crystal	symmetry	theory	remark	result
Rb2NaKH4	Cmmm, orthorhombic	rev-vdW-DF2	doubtful	mh* (harmonic average over directions) 1.277 m0
Zn4Se3Te	P3m1	DFT (PBEsol)	-	mh* (harmonic average over directions) 0.243 m0; modulus of rigidity (Hill average) 26.58 GPa; modulus of elasticity (Hill average) 69.48 GPa; C11 97.45 GPa; C12 44.79 GPa
KAuSe	Pnma, orthorhombic	TASK	-	mh* (harmonic average over directions) 1.949 m0
Cu2InBSe4	I-4, tetragonal	r2SCAN+SOC	-	mh* (harmonic average over directions) 0.284 m0
InGaB2N4	R3m, rhombohedral	r2SCAN+rVV10+SOC	-	mh* (harmonic average over directions) 0.580 m0
CuGeNO	Pmc2_1, orthorhombic	r2SCAN+D3(BJ)-ATM	doubtful	mh* (harmonic average over directions) 1.138 m0
Rb2YScS4	P2/m, monoclinic	DFT (PBEsol)	-	mh* (harmonic average over directions) 0.504 m0; modulus of rigidity (Hill average) 30.34 GPa; modulus of elasticity (Hill average) 75.45 GPa; Voigt-Reuss-Hill Poisson ratio ν_VRH 0.243; speed of sound (longitudinal, polycrystalline) 4.987 km/s
CaMg3Se4	Pm-3m, cubic	MGGAC	-	mh* (harmonic average over directions) 0.459 m0
CdZn3SeTe3	Pmm2, orthorhombic	DFT (PBEsol)	-	mh* (harmonic average over directions) 0.178 m0; modulus of rigidity (Hill average) 21.68 GPa; modulus of elasticity (Hill average) 56.93 GPa; Voigt-Reuss-Hill Poisson ratio ν_VRH 0.313; speed of sound (longitudinal, polycrystalline) 3.728 km/s
NbRuP	F-43m, cubic	r2SCAN meta-GGA	-	mh* (harmonic average over directions) 0.597 m0
RbRhO2	R-3m, rhombohedral	DFT (PBEsol)	doubtful	mh* (harmonic average over directions) 8.573 m0
AuBS2	P2_1, monoclinic	AK13	-	mh* (harmonic average over directions) 0.774 m0